Calculated properties

Compound	Case	Theory	Remark	Result
reaction Al(iPr-amd)Cl2* → Al(iPr-amd)Cl* + Cl* on Al/Cu-terminated θ-CuAl2(101)	iPr-amd: N,N'-diisopropylacetamidinate	harmonic transition-state theory on RPBE//rev-vdW-DF2	-	log10 of the site-normalized backward rate constant in s⁻¹ at unit coverages, 300 °C 8.0; log₁₀ of the surface reaction probability per collision from the gas phase at 300 °C -14.8
the reaction Ru(CH2CHCHCH2)(PhEt)* + O* → Ru(PhEt)* + CH2CHCHCH2O* on Ru(10-15)	PhEt: ethylbenzene	harmonic transition-state theory on rev-vdW-DF2	this method missed its lab check on barriers; an adsorbate's ring lies on the surface, and has nearly left its metal; only an estimate, as no saddle converged	log10 of the site-normalized backward rate constant in s⁻¹ at unit coverages, 300 °C -1.5
CCHCH2CCCHCHC* dissociation into CCH2CHC* and CCHCHC* on O-precovered Rh(211) (5.6 O/nm²)	in-plane cell area 1.07 nm²	harmonic transition-state theory on RPBE//rev-vdW-DF2	the layer rearranges into a higher form than its reference, and a lower one may exist; the barrier may be too high, as the path starts above the reactants' lowest state; the saddle has no imaginary mode on a rigid slab; the surface itself rearranges; the search may have missed a lower arrangement of the layer	log10 of the site-normalized backward rate constant in s⁻¹ at unit coverages, 300 °C -1.4
reaction Ni(tmeda)(C2H5)Cl* → Ni(tmeda)Cl* + C2H5* on Al-terminated NiAl(100)	tmeda: tetramethylethylenediamine	harmonic transition-state theory on optB88-vdW//rev-vdW-DF2	the same calculation in rev-vdW-DF2 missed its lab check on barriers; no saddle, as the path falls straight to the products	log10 of the site-normalized backward rate constant in s⁻¹ at unit coverages, 300 °C -9.4
the reaction H2O2* → 2 OH* on Mo(110) precovered with 3.6 PF3 per nm²	1.12 nm² cell	harmonic transition-state theory on rev-vdW-DF2	this method missed its lab check on clean surfaces' barriers; a lower path, on which other bonds change too, may exist; no saddle, as the path falls straight to the products; may be too fast, as any rise to the separated fragments isn't counted; a reactant or product has no intact minimum	log10 of the site-normalized backward rate constant in s⁻¹ at unit coverages, 300 °C -34.7
reaction Ir(EtCp)(cod)* + O* → Ir(cod)* + cyclo[C(CH2CH3)(O)CHCHCHCH]* on Ir(211)	cod: 1,5-cyclooctadiene	harmonic transition-state theory on rev-vdW-DF2	this method missed its lab check on barriers; the saddle is only one stage's, and another may be higher; the barrier may be far too high, as the path may not begin at the reactant's lowest pose; DFT didn't follow the whole path	log10 of the site-normalized backward rate constant in s⁻¹ at unit coverages, 300 °C -11.3
dissociation of adsorbed WOF into adsorbed WF and O on F-covered, Si-terminated tetragonal WSi2(112) (9.6 F nm⁻²)	in-plane cell area 1.24 nm²	harmonic transition-state theory on r2SCAN+rVV10//rev-vdW-DF2	the same calculation in rev-vdW-DF2 missed its lab check on clean surfaces' barriers; the surface itself rearranges; the barrier may be too high, as the path starts above the reactants' lowest state; may include a further rebuilding of the surface	log10 of the site-normalized backward rate constant in s⁻¹ at unit coverages, 300 °C -2.5
formation of SiHI2* and H* from SiH2I2* on the Ni/Si-terminated NiSi(111) slab with PF3 preadsorbed at a surface density of 2.6 nm⁻²	in-plane cell area 1.16 nm²	harmonic transition-state theory on rev-vdW-DF2	this method missed its lab check on clean surfaces' barriers; an adsorbed state may be short-lived; the barrier may be too high, as the path starts above the reactants' lowest state; the layer rearranges into a higher form than its reference, and a lower one may exist	log10 of the site-normalized backward rate constant in s⁻¹ at unit coverages, 300 °C -5.2